Calculated properties

[HSE06 on r2SCAN geometries] InGaZnO4 in the amorphous phase, O atom (bonded to 3 In and 1 Ga; 2.90 Å from the defect) at an O vacancy holding one H (charge -1; as H on metal; the missing O was bonded to 1 In, 2 Ga and 1 Zn; nearest metals Ga at 1.8 Å, Ga at 2.1 Å, In at 2.3 Å, Zn at 2.4 Å and In at 3.7 Å) (remark: such values missed their lab check; a learned potential made the glass; metals trap two of the electrons, and in HSE06 such forms are almost never as stable as charge +1): ¹⁷O quadrupole coupling constant (C_Q) = -3.80 MHz
[r²SCAN] amorphous multicomponent oxide with In, Ga and Zn cations in a mole ratio of 3:1:2, O atom (bonded to 1 In and 3 Zn; 3.24 Å from the defect) at interstitial H (charge +1; as a hydroxyl; nearest metals Zn at 2.5 Å, In at 2.7 Å, Ga at 2.8 Å, Ga at 3.0 Å and In at 3.1 Å) (remark: such values missed their lab check; a learned potential made the glass; the structure isn't a minimum in HSE06): ¹⁷O quadrupole coupling constant (C_Q) = 2.00 MHz, η (EFG) = 0.35